Simulation summary

[r2SCAN] amorphous InGaZnO4 of low density (5.24 g/cm³), Zn atom (bonded to 4 O; to 5 O without the defect; 3.90 Å from the defect) at an O vacancy holding two H (charge +2; as one H on metal and a hydroxyl; the missing O was bonded to 2 Ga and 1 Zn; nearest metals Ga at 1.9 Å, Ga at 1.9 Å, Zn at 2.6 Å, In at 3.6 Å and Ga at 3.8 Å) (remark: not checked against measurements; a learned potential made the glass; without the cell's charged background, about 0.2 eV higher per unit of positive charge; with the core hole its sign may differ): Zn 1s XPS binding energy shift (initial-state approximation) referenced to the mean of all Zn sites in the defect-free film = -0.05 eV, ΔEB(Zn 1s, initial state) with respect to the same site in the defect-free cell = 0.15 eV